Computed values

With r2SCAN, we obtain for SrSnF₆ (R3̄m) a formation energy of -3.3 eV per atom. With r²SCAN+rVV10, we obtain for RbInAl₂I₈ (P3̄) a formation energy of -0.9 eV per atom. Calculations on NaLi₂(NH)(NH₂) (Pm) with r2SCAN yield a formation energy of -0.5 eV per atom. Calculations on BaCu₂(PO₄)₂·H₂O (P2₁2₁2₁) with r2SCAN yield a formation energy of -2.0 eV per atom. With r2SCAN, we obtain for L1₀-ordered AgAu a formation energy of -0.1 eV per atom. Measurements on Ag0.5Au0.5 (alloy, Fm-3m) find a formation enthalpy of -0.95 kcal/mol (solid solution). Calculations on PdSeS (P212121) with r²SCAN+rVV10 yield a formation energy of -0.3 eV per atom. With r2SCAN, we obtain for KAgC₂ (P4/mmm) a formation energy of 0.3 eV per atom. With r²SCAN+U, we obtain for Na₁₄Fe₂O₉ (P1̄) a formation energy of -1.4 eV per atom.